| Formula | Space group | Theory | Magnitude of ms(Ir) with SOC [μB] | net spin moment μS from a spin-orbit calculation [μB per formula unit] |
|---|---|---|---|---|
| rhombohedral Ag₂IrCl₆ | R-3, rhombohedral | r2SCAN+rVV10 | 0.04 | 0.07 |
| monoclinic La₂ZnIrO₆ | P2₁/c, monoclinic | r2SCAN | 0.13 | 0.22 |